r2SCAN gives ScAgLi2F6 [No. 146] an energy separation between the two highest valence bands of 0.01 eV.

r2SCAN predicts that Ca2Pt6P [C2/m] (remark: metallic, and in good metals electrons carry most of the heat) has a bulk modulus divided by modulus of rigidity of 3.16, a compressional wave velocity of 4.09 km s⁻¹, a transverse elastic wave velocity vt of 1.93 km s⁻¹, a mean sound velocity vm of 2.17 km s⁻¹, a Debye temperature (ΘD) of 249 K and a κph,min of 0.66 W/(m K).